Simulation summary

[PET-OMat-S (machine-learned potential)] Hf3Zr2CrN6 (P2/m) (remark: without LO-TO splitting): ω_max(Γ) = 540 cm^-1
[PBEsol] YbCd2P2 (P-3m1) (remark: without LO-TO splitting): ω_max(Γ) = 258 cm^-1
[PET-MAD-S 1.6 (machine-learned potential)] Al5P2As3 (I-4m2) (remark: without LO-TO splitting): ω_max(Γ) = 454 cm^-1
[rVV10] CH3BrClF (Pnma) (remark: without LO-TO splitting): ω_max(Γ) = 3114 cm^-1